DFT results

1. Sr2YInTe5 (space group Cmc21): HSE06@PBE calculated minimum vertical band gap 1.486 eV
2. Ag1 B4 Na7 O10 (space group #1): HSE06@PBE calculated minimum vertical band gap 4.384 eV
3. Mg1 S1 Se1 Zn1 (space group #160): vdW-DF-cx calculated minimum vertical band gap 2.006 eV
4. AlCl3 (space group C2/m), at 4 GPa: GW (G₀W₀@PBE) calculated minimum vertical band gap 7.504 eV